Computed values

We ran HSE06 on r²SCAN geometries on an O atom (bonded to 2 In and 1 Ga; 3.02 Å from the defect) at an O vacancy (charge 0; the missing O was bonded to 2 In and 1 Zn; nearest metals Zn at 1.7 Å, In at 1.8 Å, In at 2.3 Å, Ga at 3.2 Å and Ga at 3.2 Å) in a-InGaZnO₄ (cooling rate 270 K/ps) (remark: such values missed their lab check; a learned potential made the glass) and found that its ¹⁷O QCC (C_Q) is 5.22 MHz.